Within r²SCAN, ScCu₂Ga (space group No. 123) is found to have a total magnetic moment per atom of 0.00 μ_B/atom.
The (100) surface of TiRu2OsAl2 (space group Cmmm) was studied in r²SCAN (remark: on (100), next to Al, Os and Ru), where its r2SCAN energy of N₂ fragments coadsorbed on neighboring sites equals 0.01 eV.